Task: estimate the DFT-r2SCAN result for CoPdSb4 (P2/m).
Answer: states at Fermi level with spin-orbit coupling 0.25 per eV per atom

Task: estimate the DFT-r2SCAN result for YPt4Sn12 (Im-3).
Answer: states at Fermi level with spin-orbit coupling 0.47 per eV per atom

Task: estimate the DFT-r2SCAN result for Ba2Au3Zn2 (Cmcm).
Answer: states at Fermi level with spin-orbit coupling 0.47 per eV per atom

Q: What does r2SCAN+rVV10 give for Mn4SnTe8 (R-3m)?
A: The states at Fermi level with spin-orbit coupling is 0.44 per eV per atom.

Task: estimate the DFT-r2SCAN result for ordered Ta2W0.5Mo2.5 (P4/mmm).
Answer: states at Fermi level with spin-orbit coupling 0.45 per eV per atom

Task: estimate the DFT-r2SCAN result for Ca2Au4In3 (Cmce).
Answer: states at Fermi level with spin-orbit coupling 0.39 per eV per atom

Q: What does DFT-r2SCAN give for HfTi2Ni3PdAs4 (Pm)?
A: The states at Fermi level with spin-orbit coupling is 0.16 per eV per atom.

Task: estimate the DFT-r2SCAN result for Zr2Pt2Ge (P4/mbm).
Answer: states at Fermi level with spin-orbit coupling 0.40 per eV per atom

Task: estimate the DFT-r2SCAN result for ScHf4In5 (P4/mmm).
Answer: states at Fermi level with spin-orbit coupling 0.54 per eV per atom

Q: What does DFT-r2SCAN give for Sr2AuZn3Ge4 (P-4m2)?
A: The states at Fermi level with spin-orbit coupling is 0.30 per eV per atom.

Q: What does DFT-r2SCAN give for CrNiIr6 (P4/mmm)?
A: The states at Fermi level with spin-orbit coupling is 0.83 per eV per atom and the cohesive energy with spin-orbit coupling is 5.90 eV/atom.

Q: What does DFT-r2SCAN give for UVP (Pnma)?
A: The states at Fermi level with spin-orbit coupling is 0.96 per eV per atom.